r2SCAN ΔSCF on r2SCAN+rVV10 geometries run on bare, unpassivated (0001) surface of the α polymorph of Al2O3, C atom (in C5H5; bonded to H and 2 C; one of 4 alike) of reacted ZrCp(NMe2)3 (split into C6H18N3Zr (on Al and O) and C5H5 (on Al)), coverage 0.73 per nm² (remark: its lab check passed, but had no case like this; other products may be lower) finished: core-level C 1s binding energy (from the vacuum level of the adsorbate-free surface, calibrated to one measured line) = 288.11 eV
HSE06 ΔSCF on r2SCAN+rVV10 geometries run on amorphous Si2N2O with 1.7 NH2, 3.4 OH and 3.4 NH per nm², C atom (in C5HF6O2, which has no bond to the surface; bonded to O and 2 C; one of 2 alike) of reacted hexafluoroacetylacetone (enol) (split into C5HF6O2 (with no bond to the surface) and H (on N)), coverage 0.85 per nm² (remark: its lab check passed, but had no case like this; one small patch, and a learned potential made the glass; the surface is metastable, as it has a lower form; other products may be lower) finished: core-level C 1s binding energy (from the vacuum level of the adsorbate-free surface, calibrated to one measured line) = 291.92 eV
r2SCAN ΔSCF on r2SCAN+rVV10 geometries run on amorphous HfO2 with 6.7 F per nm², C atom (in C2H3O2; bonded to 3 H and C) of reacted acetic acid (split into C2H3O2 (on Hf) and H (on O)), coverage 0.84 per nm² (remark: its lab check passed, but had no case like this; one small patch, and a learned potential made the glass; the surface is metastable, as it has a lower form; other products may be lower) finished: core-level C 1s binding energy (from the vacuum level of the adsorbate-free surface, calibrated to one measured line) = 291.11 eV
PBEsol ΔSCF on r2SCAN+rVV10 geometries run on pristine Cu(111), C atom (bonded to 3 H and O) of intact adsorbed SiMe3(OMe), coverage 1.14 per nm² (remark: its lab check passed, but had no case like this) finished: core-level C 1s binding energy (from the Fermi level, calibrated to one measured line) = 286.00 eV
r2SCAN ΔSCF on r2SCAN+rVV10 geometries run on SiO2(101) (α-cristobalite, single SiOH: 4.9 nm⁻²), C atom (in C4H10AlO; bonded to 3 H and Al) of the adsorbed product of the step O-H* + AlMe2(OiPr) → O-AlMe(OiPr)* + CH4, coverage 0.61 per nm² (remark: its lab check passed, but had no case like this; the product may have lower forms) finished: core-level C 1s binding energy (from the vacuum level of the adsorbate-free surface, calibrated to one measured line) = 289.04 eV
RPBE ΔSCF on r2SCAN+rVV10 geometries run on Ru(0001) slab with an ordered (2×2) overlayer of O adatoms in threefold hcp positions (¼ monolayer), C atom (bonded to 2 H, N and C; C-N 1.46 Å, C-C 1.51 Å; one of 2 alike) of intact adsorbed NEt3, coverage 0.99 per nm² (remark: its lab check passed, but had no case like this) finished: core-level C 1s binding energy (from the Fermi level, calibrated to one measured line) = 285.41 eV
RPBE ΔSCF on r2SCAN+rVV10 geometries run on pristine Mo(110), C atom (bonded to H and 2 C, and to 3 Mo of the surface; one of 2 alike) of intact adsorbed RuCp2, coverage 0.89 per nm² (remark: its lab check passed, but had no case like this; partly dissociated, with a bond stretched by over 18%) finished: core-level C 1s binding energy (from the Fermi level, calibrated to one measured line) = 284.63 eV
PBEsol ΔSCF on r2SCAN+rVV10 geometries run on clean CoSi2(111) with the surface stacking sequence Si/Co/Si, C atom (bonded to O and Co) of intact adsorbed CoCp(CO)2, coverage 0.91 per nm² (remark: its lab check passed, but had no case like this; partly dissociated, with a bond stretched by over 18%) finished: core-level C 1s binding energy (from the Fermi level, calibrated to one measured line) = 286.57 eV
HSE06 ΔSCF on r2SCAN+rVV10 geometries run on (2×1)-reconstructed Si0.5Ge0.5(100) with each dimer atom capped by a single H, C atom (in C2H5; bonded to 3 H and C) of reacted ZnEt2 (split into C2H5Zn (on Ge) and C2H5 (on Si)), coverage 0.82 per nm² (remark: its lab check passed, but had no case like this; one random arrangement of the alloy; other products may be lower) finished: core-level C 1s binding energy (from the vacuum level of the adsorbate-free surface, calibrated to one measured line) = 289.73 eV
PBEsol ΔSCF on r2SCAN+rVV10 geometries run on AlN(0001), with NH2 on three in four of the top Al atoms and NH3 on the rest, C atom (bonded to 3 H and Ga; one of 3 alike) of intact adsorbed GaMe3, coverage 1.00 per nm² (remark: its lab check passed, but had no case like this; the slab has an unscreened polarization field; the slab's own field lowers the top's lines by roughly 0.55 eV against the substrate's) finished: core-level C 1s binding energy (from the vacuum level of the adsorbate-free surface, calibrated to one measured line) = 287.53 eV
r2SCAN ΔSCF on r2SCAN+rVV10 geometries run on bare Si(100) in the p(2×2) buckled-dimer reconstruction, C atom (bonded to 3 H and N) of intact adsorbed MeNH2, coverage 0.85 per nm² finished: core-level C 1s binding energy (from the vacuum level of the adsorbate-free surface, calibrated to one measured line) = 291.72 eV
PBEsol ΔSCF on r2SCAN+rVV10 geometries run on pristine Ir(111), C atom (bonded to H, O and 2 C) of intact adsorbed iPrOH, coverage 0.98 per nm² finished: core-level C 1s binding energy (from the Fermi level, calibrated to one measured line) = 285.93 eV